Calculated properties

SnV2O6 in C2/c (on the lattice of SnNb2O6) was studied in PBEsol, where its calculated band gap equals 1.01 eV.